DFT results

crystal  symmetry  case  functional  remark  result
Si2CN4  Aea2  Mg dopant on a Si site (Mg_Si)  hybrid DFT (HSE06)  -  emission width at 300 K (electron capture at charge -1) 0.78 eV
rocksalt-structured GaN with substitutional Sb at a cation fraction of 8.33%  -  stress-free, one quasi-random Ga44Sb4N48 cell  DFT (LDA)  the same calculation in r2SCAN+rVV10 missed its lab check; a structure has almost no gap, so the k-mesh may be too coarse  energy relative to the wurtzite phase 772.3 meV per formula unit
gaseous YEtCl2⁺  -  doublet, cation of: dichloro(ethyl)yttrium  ωB97X-D3(BJ)  -  Hirshfeld charge on the Y atom 0.99 e; Hirshfeld charge on the ethyl ligand 0.41 e; Hirshfeld charge on each Cl atom -0.20 e; Hirshfeld spin population on the Y atom 0.14; Hirshfeld spin population on the ethyl ligand 0.85; Hirshfeld spin population on each Cl atom 0.01
magnesium oxide MgO  -  complex of a F dopant on an O site and a B dopant on a Mg site (F_O–B_Mg), in its lowest form at each charge  DD-r2SCAN  not checked against measurements  relaxation volume (charge 0) 9.5 Å³; slope of the formation energy with tensile biaxial strain in the (001) plane (charge 0, minimum over orientations) -205 meV/%; slope of the formation energy with tensile biaxial strain in the (001) plane (charge 0, maximum over orientations) -41 meV/%; slope of the formation energy with tensile strain under uniaxial stress along [110] (charge 0, minimum over orientations) -136 meV/%; slope of the formation energy with tensile strain under uniaxial stress along [110] (charge 0, maximum over orientations) 78 meV/%
an isolated pair of neutral Cl and Au atoms  -  lowest electronic state found, spin-unrestricted  scalar-relativistic r2SCAN  -  net number of unpaired spins (0.7 Å apart) 0.00; net number of unpaired spins (0.8 Å apart) 0.00; net number of unpaired spins (0.9 Å apart) 0.00; net number of unpaired spins (1 Å apart) 0.00; net number of unpaired spins (1.1 Å apart) 0.00; net number of unpaired spins (1.2 Å apart) 0.00
Ge  -  N substitutional (N_Ge), net spin 1 μB at charge 0 and 0 μB at charge -1, in a metastable form at charge 0  DFT (r2SCAN)  other motions may carry the capture; from an extrapolated curve; such barriers missed their lab check, and real ones can be far lower  Marcus capture barrier (electron capture at charge 0) 0.00 eV
Cu  Fm-3m  A-step kink (close-packed edge, square microfacet) on (111) terraces, unreconstructed, from the vicinal (15 13 23) surface with kinks 11.4 Å apart and terraces 8.3 Å wide, for the Cu atom with 8 neighbours within 3.03 Å  DFT (PBEsol)  -  outward displacement from the bulk site (normal to the vicinal surface) -0.08 Å; mean change in its bond lengths from the bulk -1.1 %; centre of its occupied d states (relative to the Fermi level) -2.51 eV
Σ3 (111)[1-10] symmetric tilt grain boundary in CsCl-type RhAl  -  -  DFT (r2SCAN)  -  radius of the largest interstitial hole, to the nearest nucleus 2.08 Å
intermetallic LaNiSn2  Cmcm  r2SCAN structure, axes a < c < b  DFT (r2SCAN)  -  ballistic conductance per area (across the (001) plane) 0.458 ×10¹⁵ S/m²; ballistic conductance per area (across the (100) plane) 0.432 ×10¹⁵ S/m²; ballistic conductance per area (across the (010) plane) 0.336 ×10¹⁵ S/m²; ballistic conductance per area (across the (110) plane) 0.431 ×10¹⁵ S/m²; ballistic conductance per area (across the (101) plane) 0.440 ×10¹⁵ S/m²; ballistic conductance per area (across the (011) plane) 0.456 ×10¹⁵ S/m²
aqueous conversion of [Zr(NO3)(OH)(H2O)5]²⁺ (dodecahedral, singlet, ligand bound by 2 O) to [Zr(NO3)(OH)(H2O)6]²⁺ (dodecahedral, singlet, ligand bound by 1 O)  -  balanced by liquid water; ligand, in any protonation state: nitrate  r2SCAN-D4/SMD//B3LYP-D4 with no outer waters  not checked against measurements  standard Gibbs energy change at 25 °C 15.5 kJ/mol
baddeleyite-type HfO2  -  As dopant on a Hf site (As_Hf), net spin 0 μB at charge +1 and 1 μB at charge 0  hybrid DFT (HSE06)  one charge is never the lowest (negative U); such barriers missed their lab check, and real ones can be far lower  Marcus capture barrier (electron capture at charge +1) 0.07 eV
added Ru atom in a-Ru72B28  -  relaxed from the largest voids, mean over sites  DFT (r2SCAN)  this method missed its lab check; a learned potential made the glass; other atoms move most in some hops; a lower path may be missing; single hops understate the barrier to diffusion  barrier of the easiest single hop 1.79 eV
wurtzite AlN  P63mc  interstitial C, charge +2, no free-carrier scattering, 1e20 defects/cm³  HSE06 (partly with r2SCAN force constants) + T-matrix and Boltzmann transport  the same calculation in r2SCAN missed its lab check on dopants that give free carriers; the defect's scattering is probably a little low; from a small supercell, whose images affect the defect strongly; rough, as a distortion around the defect is nearly unstable  mean phonon-defect scattering rate (2 THz) 8.1 ns⁻¹; mean phonon-defect scattering rate (3 THz) 260 ns⁻¹; mean phonon-defect scattering rate (4 THz) 130 ns⁻¹; mean phonon-defect scattering rate (6 THz) 190 ns⁻¹; mean phonon-defect scattering rate (8 THz) 160 ns⁻¹; mean phonon-defect scattering rate (12 THz) 140 ns⁻¹
Ti(HCl)(NH2)Cl3 adsorbed on the N/Ti-terminated TiN(100) surface  -  -  rev-vdW-DF2  this method missed its lab check  formation energy (against Ti(s), HCl(g), NH3(g) and H2(g)) -8.24 eV
Mo(110) (clean surface)  -  reaction MoCl5 → MoCl5* (between the inhibitors) at a full inhibitor layer of butanal (bound by butanal → C4H7O* + ½ H2; 5.9 per nm²), 1.54 nm² cell  optB88-vdW//r2SCAN+rVV10  not checked against measurements; the inhibitors move aside, over an unknown barrier  reaction energy (from the separated reactants to the adsorbed products) -1.70 eV
the gas-phase reaction InCl2(hfac) → InCl2 + hfac  -  hfac: hexafluoroacetylacetonato  ωB97M(2)//PBE0-D3(BJ)  not checked against measurements  bond dissociation enthalpy at 298 K 375.0 kJ/mol